DFT results

Within DFT (r2SCAN), Zr segregated at the Σ5 (310)[001] symmetric tilt grain boundary in fcc Rh (substitutional at the most compressed Rh site, one solute per 0.91 nm²) (remark: this method missed its lab check) is found to have a dopant or impurity segregation energy, bulk Rh substitutional site as zero (negative if trapped) of -0.25 eV.